Calculated properties

formula	case	functional	remark	result
bare Cu(100)	ordered monolayer of the phosphonic acid C4H11O3P (R-PO(OH)2 → RPO3H* + ½ H2, R = butyl), 5.26 molecules per nm², 2 per cell	rev-vdW-DF2	not checked against measurements; a proton has passed between the heads, so the equation gives their average form	average reaction energy per adsorbate (uncoated surface and gas as reference, negative = favourable) -1.96 eV; grafting energy per unit area from the vapour onto the ungrafted surface (negative = favourable) -10.3 eV/nm²
bare W(110)	ordered monolayer of the thiol C6H6S (R-SH → RS* + ½ H2, R = phenyl), 4.04 molecules per nm², 2 per cell	optB88-vdW on rev-vdW-DF2 geometries	not checked against measurements	average reaction energy per adsorbate (uncoated surface and gas as reference, negative = favourable) -2.71 eV
clean anatase TiO2(101) surface	ordered monolayer of the sulfonic acid C6H6O3S (R-SO3H → RSO3* + H*, R = phenyl, H* on a surface anion), molecules packed at 2.58 per nm², 1 to a cell	r2SCAN+rVV10 on rev-vdW-DF2 geometries	not checked against measurements	average reaction energy per adsorbate (uncoated surface and gas as reference, negative = favourable) -2.25 eV
clean (-111) surface of monoclinic ZrO2	ordered monolayer of the thiol C2H6S (R-SH → RS* + H*, R = ethyl, H* on a surface anion), molecules packed at 2.25 per nm², 1 to a cell	BEEF-vdW on rev-vdW-DF2 geometries	not checked against measurements	average reaction energy per adsorbate (uncoated surface and gas as reference, negative = favourable) -1.04 eV
bare α-Al2O3(0001) slab	ordered monolayer of the carboxylic acid C3H6O2 (R-COOH → RCOO* + H*, R = ethyl, H* on a surface anion), molecules packed at 2.56 per nm², 1 to a cell	optB88-vdW on rev-vdW-DF2 geometries	not checked against measurements	average reaction energy per adsorbate (uncoated surface and gas as reference, negative = favourable) -2.49 eV
bare monoclinic WO3(001)	ordered monolayer of the alcohol C18H38O (R-OH → RO* + H*, R = octadecyl, H* on a surface anion), 1.84 molecules per nm², 1 per cell	BEEF-vdW on rev-vdW-DF2 geometries	not checked against measurements; protons moved, so the layer isn't quite the equation's product	average reaction energy per adsorbate (uncoated surface and gas as reference, negative = favourable) -1.90 eV
pristine TiN(100)	ordered monolayer of the amine C12H27N (R-NH2 → RNH2*, R = dodecyl), molecules packed at 4.48 per nm², 2 to a cell	rev-vdW-DF2	not checked against measurements	average reaction energy per adsorbate (uncoated surface and gas as reference, negative = favourable) -1.76 eV; grafting energy per unit area from the vapour onto the ungrafted surface (negative = favourable) -7.9 eV/nm²; substrate workfunction (WF) before SAM deposition 3.19 eV
clean Ta(110)	ordered monolayer of the phosphonic acid C4H11O3P (R-PO(OH)2 → RPO3H* + ½ H2, R = butyl), molecules packed at 3.72 per nm², 2 to a cell	rev-vdW-DF2	not checked against measurements	average reaction energy per adsorbate (uncoated surface and gas as reference, negative = favourable) -3.24 eV; grafting energy per unit area from the vapour onto the ungrafted surface (negative = favourable) -12.1 eV/nm²; substrate workfunction (WF) before SAM deposition 4.98 eV
Si(111) with a full monolayer of atomic H in atop positions	ordered monolayer of the alkyne C20H38 (Si-H* + R-C≡CH → Si-CH=CHR*, R = octadecyl), molecules packed at 3.13 per nm², 2 to a cell	optB88-vdW on rev-vdW-DF2 geometries	not checked against measurements	average reaction energy per adsorbate (uncoated surface and gas as reference, negative = favourable) -4.02 eV
clean (001) surface of monoclinic HfO2	ordered monolayer of the amine C10H6F17N (R-NH2 → RNH2*, R = 1H,1H,2H,2H-perfluorodecyl), molecules packed at 1.9 per nm², 1 to a cell	BEEF-vdW on rev-vdW-DF2 geometries	not checked against measurements	average reaction energy per adsorbate (uncoated surface and gas as reference, negative = favourable) -1.94 eV
clean Co(0001)	ordered monolayer of the thiol C11H24OS (R-SH → RS* + ½ H2, R = 11-hydroxyundecyl), molecules packed at 5.44 per nm², 2 to a cell	rev-vdW-DF2	not checked against measurements	average reaction energy per adsorbate (uncoated surface and gas as reference, negative = favourable) -2.67 eV; grafting energy per unit area from the vapour onto the ungrafted surface (negative = favourable) -14.5 eV/nm²; substrate workfunction (WF) before SAM deposition 5.23 eV
clean Au(111)	ordered monolayer of the phosphonic acid C6H7O3P (R-PO(OH)2 → RPO3H* + ½ H2, R = phenyl), molecules packed at 3.92 per nm², 2 to a cell	rev-vdW-DF2	not checked against measurements; without the herringbone reconstruction	average reaction energy per adsorbate (uncoated surface and gas as reference, negative = favourable) -0.73 eV; grafting energy per unit area from the vapour onto the ungrafted surface (negative = favourable) -2.9 eV/nm²; substrate workfunction (WF) before SAM deposition 5.49 eV
α-cristobalite SiO2(101) with 4.9 single silanols per nm²	ordered monolayer of the silanetriol C7H10O3Si (O-H* + R-Si(OH)3 → O-Si(OH)2R* + H2O, R = benzyl), 4.9 molecules per nm², 2 per cell	rev-vdW-DF2	not checked against measurements; the silanes aren't cross-linked	average reaction energy per adsorbate (uncoated surface and gas as reference, negative = favourable) -0.89 eV; grafting energy per unit area from the vapour onto the ungrafted surface (negative = favourable) -4.4 eV/nm²
(0001) face of beta-Si3N4 covered with 6.0 OH and 6.0 NH per nm²	ordered monolayer of the silanetriol C8H20O3Si (O-H* + R-Si(OH)3 → O-Si(OH)2R* + H2O, R = octyl), molecules packed at 4 per nm², 2 to a cell	BEEF-vdW on rev-vdW-DF2 geometries	not checked against measurements; the silanes aren't cross-linked	average reaction energy per adsorbate (uncoated surface and gas as reference, negative = favourable) -0.63 eV
bare Mo(110)	ordered monolayer of the thiol C12H10S (R-SH → RS* + ½ H2, R = biphenyl-4-yl), 4.09 molecules per nm², 2 per cell	BEEF-vdW on rev-vdW-DF2 geometries	not checked against measurements	average reaction energy per adsorbate (uncoated surface and gas as reference, negative = favourable) -2.67 eV; substrate workfunction (WF) before SAM deposition 4.80 eV
clean Ir(111)	ordered monolayer of the phosphonic acid C8H19O3P (R-PO(OH)2 → RPO3H* + ½ H2, R = octyl), molecules packed at 4.49 per nm², 2 to a cell	rev-vdW-DF2	not checked against measurements; a thicker slab probably binds a little more strongly	average reaction energy per adsorbate (uncoated surface and gas as reference, negative = favourable) -1.85 eV; grafting energy per unit area from the vapour onto the ungrafted surface (negative = favourable) -8.3 eV/nm²
pristine Cu2O(111)	ordered monolayer of the sulfonic acid C18H38O3S (R-SO3H → RSO3* + H*, R = octadecyl, H* on a surface anion), molecules packed at 3.23 per nm², 1 to a cell	rev-vdW-DF2	not checked against measurements; a non-stoichiometric surface may be more stable; includes a rearrangement of the surface	average reaction energy per adsorbate (uncoated surface and gas as reference, negative = favourable) -3.44 eV; grafting energy per unit area from the vapour onto the ungrafted surface (negative = favourable) -11.1 eV/nm²
clean Ru(0001)	ordered monolayer of the phosphonic acid C12H11O3P (R-PO(OH)2 → RPO3H* + ½ H2, R = biphenyl-4-yl), molecules packed at 3.17 per nm², 1 to a cell	BEEF-vdW on rev-vdW-DF2 geometries	not checked against measurements	average reaction energy per adsorbate (uncoated surface and gas as reference, negative = favourable) -2.05 eV; substrate workfunction (WF) before SAM deposition 5.23 eV
bare rutile SnO2(110)	ordered monolayer of the phosphonic acid C18H39O3P (R-PO(OH)2 → RPO3H* + H*, R = octadecyl, H* on a surface anion), 3.11 molecules per nm², 2 per cell	r2SCAN+rVV10 on rev-vdW-DF2 geometries	not checked against measurements; sensitive to the slab's thickness; a proton has passed between the heads, so the equation gives their average form	average reaction energy per adsorbate (uncoated surface and gas as reference, negative = favourable) -5.12 eV